{"formula": "O6Sr3W", "sg": "C2/m", "xc": "r²SCAN", "gap slope with pressure [meV/GPa]": 12.7, "calculated gap slope with log volume [eV]": -1.44, "calculated least direct gap slope with log volume [eV]": -2.53, "hydrostatic bulk modulus [GPa]": 114}
{"formula": "HgS", "sg": "Fddd", "xc": "r2SCAN+rVV10", "density [g/cm³]": 5.71, "experiment": "HgS (α (cinnabar), P3121): density = 8.187 g/cm³"}